DFT results

Au5BO4 in C2, no. 5 by r2SCAN meta-GGA => total magnetic moment per atom 0.00 μB per atom
Sr3Y2Sb4 in P1 by r2SCAN meta-GGA => total magnetic moment per atom 0.00 μB per atom
Mg3Mo in P-1, no. 2 by r2SCAN meta-GGA => total magnetic moment per atom 0.00 μB per atom
CuGa2N5Si2 in Pbcn, no. 60 by r2SCAN meta-GGA => total magnetic moment per atom 0.00 μB per atom
Bi2CaCr2 in I4/mmm, no. 139 by r2SCAN meta-GGA => total magnetic moment per atom 0.06 μB per atom
P2SnZn in P-4m2, no. 115 by r2SCAN meta-GGA => total magnetic moment per atom 0.00 μB per atom
Cl12CsGa3Te8 in P1, no. 1 by r2SCAN+rVV10 => total magnetic moment per atom 0.00 μB per atom
CrO4SeSn in P21, no. 4 by r2SCAN+U+rVV10 (remark: the magnetic order is undecided) => total magnetic moment per atom 0.00 μB per atom